At the LDA level, the (11-20) rhombohedral Al4ZnAs4Se surface (#160) (8.0 Å thin film) shows an ionisation energy of 5.60 eV. At the LDA level, a tellurium dopant on a selenium site in trigonal SnHf2S4Se2 (#164) (site fraction 1/8) (remark: doubtful: it includes the strain energy of another functional's geometry) shows a ΔE_sub of 0.77 eV. At the SevenNet-0 (machine-learned potential) level, cubic ZnMgSr2 (#225) shows a polycrystalline longitudinal elastic wave velocity vl of 3.182 km s⁻¹, a transverse acoustic velocity vT in polycrystalline form of 1.712 km s⁻¹ and a Debye temperature from elastic wave velocities of 176.7 K. At the r2SCAN level, hexagonal Cd2Ti6P (#189) shows a DOS near EF (about ±0.4 eV) of 1.237 states/eV per atom.